According to r2SCAN+rVV10, TaBa<sub>3</sub>P<sub>3</sub>O (#62) has an electrons per atom (filled shells, O 2p) of 4.9 and a band centre from the valence band top (filled shells, O 2p) of -4.51 eV.
According to r2SCAN meta-GGA, HfInCuSe<sub>2</sub>S (#63) has an electrons per atom (filled shells, Cu 3d) of 9.7, a band centre from the valence band top (filled shells, Cu 3d) of -2.59 eV, an electrons per atom (filled shells, In 5s) of 1.8, a band centre from the valence band top (filled shells, In 5s) of -3.40 eV, an electrons per atom (filled shells, In 5p) of 0.9 and an electrons per atom (filled shells, Hf 5d) of 2.8.
According to r2SCAN+rVV10, C<sub>12</sub>H<sub>12</sub>I<sub>3</sub>N<sub>2</sub>Sb (#2) has an electrons per atom (filled shells, Sb 5s) of 1.9, a band centre from the valence band top (filled shells, Sb 5s) of -7.87 eV, an electrons per atom (filled shells, Sb 5p) of 2.1, a band centre from the valence band top (filled shells, Sb 5p) of -3.57 eV, an electrons per atom (filled shells, I 5p) of 5.4 and a band centre from the valence band top (filled shells, I 5p) of -1.49 eV.
According to r2SCAN+rVV10, TaNaOCl<sub>4</sub> (#5) has an electrons per atom (filled shells, Ta 5d) of 2.6, a band centre from the valence band top (filled shells, Ta 5d) of -3.05 eV, an electrons per atom (filled shells, O 2p) of 4.8, a band centre from the valence band top (filled shells, O 2p) of -2.51 eV, an electrons per atom (filled shells, Cl 3p) of 5.4 and a band centre from the valence band top (filled shells, Cl 3p) of -1.41 eV.
According to r2SCAN+rVV10, PdCa<sub>2</sub>Si (#160) has an electrons per atom (filled shells, Pd 4d) of 9.4, a band centre from the Fermi level (filled shells, Pd 4d) of -3.73 eV, an electrons per atom (filled shells, Si 3p) of 3.7 and a band centre from the Fermi level (filled shells, Si 3p) of -2.44 eV.
At the r2SCAN+U level, Ni<sub>5</sub>P<sub>6</sub>TeO<sub>24</sub> (#146) shows an electrons per atom (filled shells, Ni 3d) of 8.1, a band centre from the valence band top (filled shells, Ni 3d) of -2.82 eV, an electrons per atom (filled shells, P 3p) of 1.0, a band centre from the valence band top (filled shells, P 3p) of -5.33 eV, an electrons per atom (filled shells, Te 5s) of 0.7 and a band centre from the valence band top (filled shells, Te 5s) of -12.14 eV.
According to r2SCAN meta-GGA, LuBa<sub>4</sub>SbO<sub>8</sub> (#65) has an electrons per atom (filled shells, Ba 5p) of 5.9, a band centre from the valence band top (filled shells, Ba 5p) of -11.15 eV, an electrons per atom (filled shells, Lu 5d) of 1.4, a band centre from the valence band top (filled shells, Lu 5d) of -2.79 eV, an electrons per atom (filled shells, Lu 4f) of 14 and a band centre from the valence band top (filled shells, Lu 4f) of -1.76 eV.
At the r2SCAN meta-GGA level, Ca3NbAs3O (Pnma) shows an electrons per atom (filled shells, Nb 4d) of 3.8, a band centre from the valence band top (filled shells, Nb 4d) of -2.69 eV, an electrons per atom (filled shells, As 4s) of 1.7, a band centre from the valence band top (filled shells, As 4s) of -9.60 eV, an electrons per atom (filled shells, As 4p) of 4.4 and a band centre from the valence band top (filled shells, As 4p) of -1.44 eV.